With r²SCAN, we obtain for KRbLaAsSe4 (#10) a min. optical phonon freq. at Γ (imag. as negative) of -125.7 1/cm, a one-third of the trace of the high-frequency dielectric tensor of 7.135 and a polarization-averaged long-wavelength refractive index of 2.671.
Calculations on Cd3In2GaP3Se3 (#8) (external pressure of 3 GPa) with HSE yield a min. optical phonon freq. at Γ (imag. as negative) of 43.46 1/cm.
Calculations on TiV2N (#129) with r²SCAN yield a min. optical phonon freq. at Γ (imag. as negative) of 115.4 1/cm.
Calculations on LiZnP (lithium zinc phosphide) (#216) with AM05 yield a min. optical phonon freq. at Γ (imag. as negative) of 245.4 1/cm.
With PET-OMat-S (machine-learned potential), we obtain for MgYNi2Si2 (#164) a min. optical phonon freq. at Γ (imag. as negative) of 115.3 1/cm.
Calculations on CsCl-type rhodium aluminide (-3% isotropic strain within the (110) plane) with GGA-PBEsol yield a min. optical phonon freq. at Γ (imag. as negative) of 271.7 1/cm.
With r²SCAN, we obtain for La2Pt4ZnAg3 (#21) (biaxially strained by +2% in the (100) plane, cell otherwise fixed) a min. optical phonon freq. at Γ (imag. as negative) of 41.55 1/cm.
With rVV10, we obtain for Mo2S2SeTe (#156) a min. optical phonon freq. at Γ (imag. as negative) of 23.49 1/cm.